First-principles data

| Formula | Space group | Functional | Density [g/cm³] | Energy above competing phases [meV/atom] | Cohesive energy [eV/atom] | States at Fermi level [per eV per atom] |
|---|---|---|---|---|---|---|
| Sc2HfC2 | No. 164 | DFT (r2SCAN) | 6.20 | -16 | 6.73 | 0.25 |